Simulation summary

| compound | space group | functional | calculated energy gap [eV] | expt. |
|---|---|---|---|---|
| AlAgBaF<sub>6</sub> | P312 | HSE | 5.08 | - |
| LiFr<sub>2</sub>As | Cmcm | HSE | 0.93 | - |
| Sn<sub>3</sub>Zn<sub>3</sub>La<sub>2</sub> | Pmmm | r²SCAN | 0.00 | - |
| C<sub>4</sub>H<sub>7</sub>Al<sub>3</sub>FN<sub>2</sub>O<sub>12</sub>P<sub>3</sub> | P-1 | HSE | 6.14 | - |
| Ca4Ni3(CN)2C | C2/m | HSE | 0.00 | - |
| C5H4BrNO | Pna21 | r²SCAN+rVV10 | 3.61 | - |
| potassium dioxide | Immm | HSE | 1.85 | - |
| InTe2Se | P21/m | HSE | 0.00 | - |
| RhSr<sub>2</sub>C<sub>2</sub> | P-3m1 | r²SCAN | 0.00 | - |
| boron nitride | Fmm2 | GW (G0W0 from r²SCAN) | 5.47 | BN (h-BN, P63/mmc): band gap = 5.9 eV (approximate) |
| PdNiTeO<sub>6</sub> | P4<sub>2</sub>nm | HSE | 1.86 | - |
| InRh<sub>5</sub>Sr<sub>2</sub>B<sub>2</sub> | P4/mbm | r²SCAN | 0.00 | - |
| Cu<sub>2</sub>BaCs<sub>2</sub>Cl<sub>6</sub> | C2/m | r²SCAN+rVV10 | 2.79 | - |
| Pb<sub>4</sub>CaS<sub>5</sub> | Immm | HSE | 1.27 | - |
| NpAgRbCl<sub>6</sub> | P-31c | HSE | 2.87 | - |
| Li2NpBr6 | P-31m | r²SCAN+rVV10 | 1.25 | - |